With HSE06, we obtain for ScInN$_2$ (P4/mmm, no. 123) a theoretical minimum direct band gap of 2.132 eV.

With GW (G₀W₀@PBE), we obtain for cubic SrF2 (Fm-3m) (+0.8% biaxial strain in the (110) plane) a theoretical minimum direct band gap of 10.24 eV.